Simulation summary

MoNi6Pd in No. 123 was studied in DFT-r2SCAN, where its magnetic moment equals 0.00 μB/atom.

Within DFT-r2SCAN, HfCu2Ga3 in No. 65 is found to have a states at the Fermi level per eV per atom of its element (Hf 5d) of 0.66, a states at the Fermi level per eV per atom of its element (Cu 3d) of 0.12, a states at the Fermi level per eV per atom of its element (Ga 4s) of 0.038 and a states at the Fermi level per eV per atom of its element (Ga 4p) of 0.23.

Within r2SCAN+U, Ca2TiNbO6 in No. 11 is found to have an electron mass (along b) of 0.65 m_e, an electron mass (along [101]) of 0.72 m_e and an electron mass (along [10−1]) of 34 m_e.

Within DFT-r2SCAN, Ir5In2Sn5 in I4mm is found to have a mean Bader basin volume (Ir) of 21.5 Å³, a mean Bader basin volume (In) of 17.9 Å³ and a mean Bader basin volume (Sn) of 19.2 Å³.